First-principles data

Ca2RuSn2 (C2/m, No. 12); r2SCAN; bulk elastic modulus 59 GPa
ThCN (C2/m); r2SCAN; zz component of the Th electric-field-gradient tensor in its principal axis system 25.1 ×10²¹ V/m²; thorium electric field gradient (EFG) asymmetry parameter 0.09; magnitude of CQ(Th) 1891 MHz; highest nuclear quadrupole resonance frequency of thorium 566 MHz; zz component of the C electric-field-gradient tensor in its principal axis system -6.40 ×10²¹ V/m²; carbon electric field gradient (EFG) asymmetry parameter 0.03
ScPd2Cu3 (C2/c); r2SCAN; real part of the relative permittivity at 633 nm -0.11; imaginary part of the dielectric function at 633 nm 17
AgCd (Pm-3m, No. 221); r2SCAN; spectral position of the reflectivity minimum 620 nm; reflectivity at the dip 55 %